Simulation summary

PET-OMAD-S (machine-learned potential) gives SiC (space group P6_3/mmc) a total energy with respect to the R3m structure of 725.2 meV per atom. GGA-PBE predicts that ordered Si0.5Sn0.5 (space group F-43m) (remark: doubtful: it includes the strain energy of another functional's geometry) has a total energy with respect to the R3m structure of -2.98 meV per atom. LDA gives tetragonal BaTiO3 (space group P4mm) (remark: doubtful: it includes the strain energy of another functional's geometry) a total energy with respect to the R3m structure of 0.14 meV per atom. WC predicts that GaAlN2 (space group P3m1) (remark: doubtful: it includes the strain energy of another functional's geometry) has a total energy with respect to the R3m structure of -10.40 meV per atom. r²SCAN gives zinc-blende ZnS a total energy with respect to the R3m structure of -1.06 meV per atom.